Computed values

orthorhombic germanium monosulfide, light: sun, lifetime: 1, gap: HSE06, bands: semilocal
functional: a photovoltaic cell's simulation (drift-diffusion, with HSE06's gap and AMSET on r2SCAN's bands)
cell efficiency in sunlight: 9.2 %
open-circuit voltage in sunlight: 0.90 V
short-circuit current per watt in sunlight: 129 mA/W
fill factor in sunlight: 79 %

monoclinic SbS2 [#4]
functional: a photovoltaic cell's simulation (drift-diffusion, with HSE06's gap and AMSET on r2SCAN's bands)
cell efficiency in sunlight: 15.2 %
fill factor in sunlight: 80 %
short-circuit current per watt in sunlight: 199 mA/W
open-circuit voltage in sunlight: 0.96 V

orthorhombic Ba2OBr2 [#72]
functional: a photovoltaic cell's simulation (drift-diffusion, with HSE06's gap and AMSET on r2SCAN's bands)
cell efficiency in sunlight: 0 %

monoclinic Ba2BiTaO6 [#12], light: sun, lifetime: 1, gap: G0W0, bands: semilocal
functional: a photovoltaic cell's simulation (drift-diffusion, with G0W0's gap and AMSET on r2SCAN's bands)
cell efficiency in sunlight: 1.35 %
open-circuit voltage in sunlight: 2.41 V
short-circuit current per watt in sunlight: 6 mA/W
fill factor in sunlight: 88 %

BiInO3 [Pna21]
functional: a photovoltaic cell's simulation (drift-diffusion, with HSE06's gap and AMSET on r2SCAN's bands)
cell efficiency in sunlight: 0.099 %
fill factor in sunlight: 84 %
short-circuit current per watt in sunlight: 0 mA/W
open-circuit voltage in sunlight: 2.65 V

rhombohedral GeP2S6 [#146], light: sun, lifetime: 1, gap: G0W0, bands: semilocal
functional: a photovoltaic cell's simulation (drift-diffusion, with G0W0's gap and AMSET on r2SCAN's bands)
cell efficiency in sunlight: 10.48 %
open-circuit voltage in sunlight: 1.18 V
short-circuit current per watt in sunlight: 108 mA/W
fill factor in sunlight: 82 %

Ba3(AsO4)2 [R-3m]
functional: a photovoltaic cell's simulation (drift-diffusion, with HSE06's gap and AMSET on r2SCAN's bands)
cell efficiency in sunlight: 0 %

tetragonal Al2GeTe [#122]
functional: a photovoltaic cell's simulation (drift-diffusion, with HSE06's gap and AMSET on r2SCAN's bands)
cell efficiency in sunlight: 6.71 %
fill factor in sunlight: 77 %
short-circuit current per watt in sunlight: 116 mA/W
open-circuit voltage in sunlight: 0.75 V

chalcopyrite-type LiPN2
functional: a photovoltaic cell's simulation (drift-diffusion, with HSE06's gap and AMSET on r2SCAN's bands)
cell efficiency in sunlight: 0 %

PbZrS3 [Pnma]
functional: a photovoltaic cell's simulation (drift-diffusion, with HSE06's gap and AMSET on r2SCAN's bands)
cell efficiency in sunlight: 9.44 %
fill factor in sunlight: 77 %
short-circuit current per watt in sunlight: 137 mA/W
open-circuit voltage in sunlight: 0.89 V

α-neodymium(III) sulfide
functional: a photovoltaic cell's simulation (drift-diffusion, with HSE06's gap and AMSET on r2SCAN's bands)
cell efficiency in sunlight: 7.76 %
fill factor in sunlight: 73 %
short-circuit current per watt in sunlight: 158 mA/W
open-circuit voltage in sunlight: 0.67 V

orthorhombic rubidium trisulfide [#36], light: sun, lifetime: 1, gap: HSE06, bands: semilocal, shift: 0.31
functional: a photovoltaic cell's simulation (drift-diffusion from r2SCAN+rVV10 and HSE06, with an input set by hand)
remark: with an input set by hand
cell efficiency in sunlight: 2.87 %
open-circuit voltage in sunlight: 1.82 V
short-circuit current per watt in sunlight: 23 mA/W
fill factor in sunlight: 70 %

Ga4SbAs3 [P-43m]
functional: a photovoltaic cell's simulation (drift-diffusion, with HSE06's gap and AMSET on r2SCAN's bands)
cell efficiency in sunlight: 4.64 %
fill factor in sunlight: 53 %
short-circuit current per watt in sunlight: 431 mA/W
open-circuit voltage in sunlight: 0.20 V

monoclinic Na3BiO4 [#13]
functional: a photovoltaic cell's simulation (drift-diffusion, with HSE06's gap and AMSET on r2SCAN's bands)
cell efficiency in sunlight: 3.45 %
fill factor in sunlight: 71 %
short-circuit current per watt in sunlight: 28 mA/W
open-circuit voltage in sunlight: 1.73 V

tetragonal CdGaAlSe4 [#82]
functional: a photovoltaic cell's simulation (drift-diffusion, with HSE06's gap and AMSET on r2SCAN's bands)
cell efficiency in sunlight: 8.26 %
fill factor in sunlight: 86 %
short-circuit current per watt in sunlight: 53 mA/W
open-circuit voltage in sunlight: 1.81 V

chalcopyrite ZnSiAs2 [I-42d]
functional: a photovoltaic cell's simulation (drift-diffusion, with HSE06's gap and AMSET on r2SCAN's bands)
cell efficiency in sunlight: 6.83 %
fill factor in sunlight: 79 %
short-circuit current per watt in sunlight: 98 mA/W
open-circuit voltage in sunlight: 0.89 V

ternary skutterudite Ge3Ir2S3 [R-3]
functional: a photovoltaic cell's simulation (drift-diffusion, with HSE06's gap and AMSET on r2SCAN's bands)
cell efficiency in sunlight: 10.8 %
fill factor in sunlight: 77 %
short-circuit current per watt in sunlight: 167 mA/W
open-circuit voltage in sunlight: 0.83 V

Rb2Ge2S5 [C2/c]
functional: a photovoltaic cell's simulation (drift-diffusion, with HSE06's gap and AMSET on r2SCAN's bands)
cell efficiency in sunlight: 0.259 %
fill factor in sunlight: 76 %
short-circuit current per watt in sunlight: 1 mA/W
open-circuit voltage in sunlight: 2.56 V

monoclinic As2TeS2 [#5]
functional: a photovoltaic cell's simulation (drift-diffusion, with HSE06's gap and AMSET on r2SCAN's bands)
cell efficiency in sunlight: 13.62 %
fill factor in sunlight: 79 %
short-circuit current per watt in sunlight: 202 mA/W
open-circuit voltage in sunlight: 0.86 V